First-principles data

- Ir(111) clean surface, reaction AlMe2(OiPr) → AlMe(OiPr)* + Me* (dissociative adsorption), surface cell area 1.02 nm²: RPBE//r2SCAN+rVV10 (remark: not checked against measurements) precursor-state adsorption energy before reaction (negative = bound) -0.63 eV, energy change on going from the separated reactants to the product -0.53 eV, reaction energy for the lowest-energy site found, from separated reactants to product -0.92 eV